First-principles data

transition-state theory on rev-vdW-DF2 predicts that one Rh adatom on H-terminated Ru(0001) with H in every fcc hollow (remark: the same calculation in r2SCAN+rVV10 missed its lab check on barriers; it has partly or wholly broken a bond of the surface; the prefactor is assumed, and may be tenfold off) has an adatom hop rate per path along the easy diffusion direction at 25 °C of 920000 s⁻¹, an adatom hop rate per path along the easy diffusion direction at 100 °C of 2.7e+07 s⁻¹, an adatom hop rate per path along the easy diffusion direction at 250 °C of 1.4e+09 s⁻¹ and an adatom hop rate per path along the easy diffusion direction at 400 °C of 1.3e+10 s⁻¹.
PBE0-D3(BJ)//ωB97X-D3(BJ) gives the gas-phase ion-pair formation e⁻ + Si(OH)(OtBu)3 → Si(OtBu)3⁺ + OH⁻ + e⁻ (remark: not checked against measurements) a thermodynamic energy threshold E_thr at 0 K of 9.49 eV.
HSE06 on r2SCAN+rVV10 geometries predicts that polar orthorhombic (Pca21) HfO2 with uncompensated vacancies on 1.56% of the O sites (clamped to the polar phase's (111) plane at 0% biaxial strain, in its own lowest orientation, Hf32O63 cell) (remark: not checked against measurements) has a highest occupied level relative to that of the polar Pca2_1 film, aligned at the anions of -0.01 eV and a conduction band minimum relative to that of the polar Pca21 film (aligned at the anions) of 0.00 eV.
ωB97M-V/SMD//B3LYP-D4 predicts that the second transition state in the aqueous cleavage of the Si-Ge bond of Si(OSiH3)3-GeH3 (a cluster model of SiGe under its native oxide) by OH⁻ (3 further explicit waters, etchant at 1 mol/L, associative path; at this point: Si-Ge breaks) has a Si-Ge Wiberg bond order (bond to the leaving group) of 0.40, an intrinsic atomic orbital (IAO) charge on the Si center of 1.77 e and an IAO partial charge of the leaving germanium atom of -0.24 e.
PBEsol on r2SCAN geometries gives Mo_Ta substitutional defect in amorphous Ta2N (averaged over the different sites) (remark: not checked against measurements; a learned potential made the glass; sites were chosen for an easy hop of the host's atom) a vacancy binding energy, Eb, with a neighbouring Ta vacancy (positive if attractive) of -0.13 eV, a migration barrier into a neighboring Ta vacancy of 0.54 eV and a vacancy-hop activation energy relative to Ta self-diffusion (migration barrier difference minus binding energy) of -0.01 eV.
ωB97M-V//ωB97X-D3(BJ) predicts that gaseous Nb(NtBu)Br3 (name: tribromo(tert-butylimido)niobium) has a weight of N-centered 2p orbitals in the vertical-ionization hole orbital of 40 %, a weight of Br-centered 4p orbitals in the vertical-ionization hole orbital of 34 %, a weight of Nb-centered 4d orbitals in the vertical-ionization hole orbital of 11 %, a weight of C-centered 2p orbitals in the vertical-ionization hole orbital of 11 % and a r.m.s. radius of the orbital that loses an electron on vertical ionisation of 2.2 Å.
transition-state theory on PBEsol with r2SCAN+rVV10's prefactor predicts that a single Mo adatom on W(110) with 0.25 ML Pt substituted into the top layer (remark: not checked against measurements; the added element's arrangement is assumed; the prefactor is assumed, and may be tenfold off) has a per-path rate constant for adatom exchange with a surface atom at 25 °C of 9e-08 s⁻¹, a per-path rate constant for adatom exchange with a surface atom at 100 °C of 0.00075 s⁻¹, a per-path rate constant for adatom exchange with a surface atom at 250 °C of 22 s⁻¹ and a per-path rate constant for adatom exchange with a surface atom at 400 °C of 6600 s⁻¹.
optB88-vdW//r2SCAN+rVV10 gives the reaction O-H* + MoOCl4 → O-MoOCl3* + HCl at a full inhibitor layer of acetic acid (bound by AcOH + OH* → C2H3O2* + H2O; 3.4 per nm²), less one molecule per cell, on a-SiO2 (4.1 OH/nm²) (lateral cell area: 1.45 nm²) (remark: not checked against measurements; one patch of a glass that a learned potential made; the slab has a lower form) an apparent barrier (transition state vs. separated reactants) of 0.06 eV, an activation barrier from the adsorbed state of 1.07 eV, a TS energy on the inhibited surface relative to that on the uninhibited surface, each at its best site of 0.48 eV, a reaction energy with the products still adsorbed, referenced to the separated reactants of -0.71 eV and a reaction energy to the fully separated products, referenced to the separated reactants of -0.39 eV.